Cu4 Gd4 Rb2 S9 (space group C2/m) by r2SCAN meta-GGA -> maximum phonon frequency 334 cm-1, ωLO,max at Γ 331 cm-1, average phonon frequency 164 cm-1, Debye temp. (from avg. phonon frequency) 315 K, largest gap in the phonon spectrum 27 cm-1, ZPE 30.5 meV per atom
O6 Sr3 V2 (space group P-1) by r²SCAN+U -> maximum phonon frequency 633 cm-1, average phonon frequency 300 cm-1, Debye temp. (from avg. phonon frequency) 576 K, largest gap in the phonon spectrum 7 cm-1, ZPE 55.9 meV per atom, heat capacity per unit mass at constant volume and 298 K 0.489 J/(g K)
AgInSnS4 (space group Imma) by r2SCAN meta-GGA -> maximum phonon frequency 352 cm-1, average phonon frequency 188 cm-1, Debye temp. (from avg. phonon frequency) 360 K, largest gap in the phonon spectrum 0 cm-1, ZPE 34.9 meV per atom, heat capacity per unit mass at constant volume and 298 K 0.342 J/(g K)
Ti2Pd2GaBi (space group I-42d) by r2SCAN meta-GGA -> maximum phonon frequency 268 cm-1, ωLO,max at Γ 268 cm-1, average phonon frequency 164 cm-1, Debye temp. (from avg. phonon frequency) 315 K, largest gap in the phonon spectrum 13 cm-1, ZPE 30.6 meV per atom
maleevite (BaSi2B2O8) by r2SCAN meta-GGA -> maximum phonon frequency 1218 cm-1, ωLO,max at Γ 1218 cm-1, average phonon frequency 569 cm-1, Debye temp. (from avg. phonon frequency) 1092 K, largest gap in the phonon spectrum 32 cm-1, ZPE 105.8 meV per atom
chalcopyrite BeSiAs2 by r2SCAN meta-GGA -> maximum phonon frequency 555 cm-1, average phonon frequency 304 cm-1, Debye temp. (from avg. phonon frequency) 583 K, largest gap in the phonon spectrum 144 cm-1, ZPE 56.5 meV per atom, heat capacity per unit mass at constant volume and 298 K 0.435 J/(g K)
Sr2SnO4 (space group P42/ncm) by r2SCAN meta-GGA -> maximum phonon frequency 762 cm-1, average phonon frequency 286 cm-1, Debye temp. (from avg. phonon frequency) 549 K, largest gap in the phonon spectrum 65 cm-1, ZPE 53.2 meV per atom, heat capacity per unit mass at constant volume and 298 K 0.405 J/(g K)
Cu1 Ni2 Ti1 (space group Pmmn) by r2SCAN meta-GGA -> maximum phonon frequency 293 cm-1, average phonon frequency 198 cm-1, Debye temp. (from avg. phonon frequency) 381 K, largest gap in the phonon spectrum 0 cm-1, ZPE 36.9 meV per atom, heat capacity per unit mass at constant volume and 298 K 0.402 J/(g K)
FeInF6 (space group P-31c) by r²SCAN+U -> maximum phonon frequency 626 cm-1, ωLO,max at Γ 625 cm-1, average phonon frequency 282 cm-1, Debye temp. (from avg. phonon frequency) 540 K, largest gap in the phonon spectrum 52 cm-1, ZPE 52.4 meV per atom
NaMgH3 (space group Pnma) by r2SCAN meta-GGA -> maximum phonon frequency 1491 cm-1, average phonon frequency 623 cm-1, Debye temp. (from avg. phonon frequency) 1195 K, largest gap in the phonon spectrum 143 cm-1, ZPE 115.8 meV per atom, heat capacity per unit mass at constant volume and 298 K 1.37 J/(g K)
P1 S2 (space group C2) by r²SCAN+rVV10 -> maximum phonon frequency 511 cm-1, ωLO,max at Γ 500 cm-1, average phonon frequency 259 cm-1, Debye temp. (from avg. phonon frequency) 498 K, largest gap in the phonon spectrum 63 cm-1, ZPE 48.2 meV per atom
I4 Np1 O12 (space group P42/n) by r²SCAN+rVV10 -> maximum phonon frequency 834 cm-1, ωLO,max at Γ 833 cm-1
Ge1 Se3 Sn2 (space group Immm) by r²SCAN+rVV10 (remark: may be too low, without LO-TO splitting) -> maximum phonon frequency 177 cm-1
half-Heusler YNiBi (space group F-43m) by r2SCAN meta-GGA -> maximum phonon frequency 195 cm-1, ωLO,max at Γ 192 cm-1, average phonon frequency 134 cm-1, Debye temp. (from avg. phonon frequency) 256 K, largest gap in the phonon spectrum 13 cm-1, ZPE 24.8 meV per atom
Bi1 S1 Sb1 Te2 (space group R3m) by r²SCAN+rVV10 -> maximum phonon frequency 233 cm-1, ωLO,max at Γ 229 cm-1, average phonon frequency 104 cm-1, Debye temp. (from avg. phonon frequency) 199 K, largest gap in the phonon spectrum 0 cm-1, ZPE 19.3 meV per atom
perovskite TlCoF3 by r²SCAN+U (remark: may be too low, without LO-TO splitting) -> maximum phonon frequency 485 cm-1
zinc tetracyanonickelate (space group P42/mcm) by r2SCAN meta-GGA -> maximum phonon frequency 2275 cm-1
bismuth germanate (space group I-43d) by r2SCAN meta-GGA -> maximum phonon frequency 816 cm-1, average phonon frequency 335 cm-1, Debye temp. (from avg. phonon frequency) 643 K, largest gap in the phonon spectrum 240 cm-1, ZPE 62.3 meV per atom, heat capacity per unit mass at constant volume and 298 K 0.296 J/(g K)
Ge2 N6 Sr5 (space group C2/c) by r2SCAN meta-GGA -> maximum phonon frequency 755 cm-1, ωLO,max at Γ 755 cm-1, average phonon frequency 288 cm-1, Debye temp. (from avg. phonon frequency) 553 K, largest gap in the phonon spectrum 18 cm-1, ZPE 53.6 meV per atom
Cs3 Se4 Ta1 (space group Pnma) by r²SCAN+rVV10 -> maximum phonon frequency 297 cm-1, ωLO,max at Γ 297 cm-1, average phonon frequency 103 cm-1, Debye temp. (from avg. phonon frequency) 198 K, largest gap in the phonon spectrum 143 cm-1, ZPE 19.2 meV per atom
Mg2MnO4 (space group Cmmm) by r²SCAN+U -> maximum phonon frequency 713 cm-1, ωLO,max at Γ 713 cm-1, average phonon frequency 422 cm-1, Debye temp. (from avg. phonon frequency) 809 K, largest gap in the phonon spectrum 0 cm-1, ZPE 78.4 meV per atom
hexagonal lithium zinc antimonide (space group P63mc) by r2SCAN meta-GGA -> maximum phonon frequency 281 cm-1, ωLO,max at Γ 266 cm-1, average phonon frequency 151 cm-1, Debye temp. (from avg. phonon frequency) 290 K, largest gap in the phonon spectrum 0 cm-1, ZPE 28.1 meV per atom
MgZnSe2 (space group I-42d) by r²SCAN+rVV10 -> maximum phonon frequency 329 cm-1, ωLO,max at Γ 329 cm-1, average phonon frequency 174 cm-1, Debye temp. (from avg. phonon frequency) 334 K, largest gap in the phonon spectrum 49 cm-1, ZPE 32.4 meV per atom
Ca1 F1 S2 Sn1 (space group P4/nmm) by r²SCAN+rVV10 -> maximum phonon frequency 415 cm-1, average phonon frequency 201 cm-1, Debye temp. (from avg. phonon frequency) 386 K, largest gap in the phonon spectrum 0 cm-1, ZPE 37.5 meV per atom, heat capacity per unit mass at constant volume and 298 K 0.471 J/(g K)